Simulation summary

* CdZn2Te3 (P3m1): HSE theoretical largest energy gap near the Fermi level 1.695 eV, theoretical highest occupied to lowest unoccupied eigenvalue gap 1.695 eV